compound  space group  case  method  result
PbTi₄  I4/m, tetragonal  (121) face  r2SCAN  workfunction 4.21 eV
inverse perovskite AlSc₃N  -  (100) face  r2SCAN+rVV10  surface formation energy 1.68 J/m^2